r2SCAN+rVV10 gives a C atom (in C2H8N, which has no bond to the surface; bonded to 3 H and N; one of 2 alike) of reacted HNMe2 (turned into C2H8N (with H from the slab, with no bond to the surface)) on non-crystalline SiO₂ carrying 4.1 OH per nm² of surface (coverage 0.69 per nm²) (remark: one small patch, and a learned potential made the glass; the surface is metastable, as it has a lower form; other products may be lower) a length of the C–H bond of 1.09 Å, a length of the C–N bond of 1.47 Å and a height h above the top non-H atom of the adsorbate-free slab of -0.2 Å.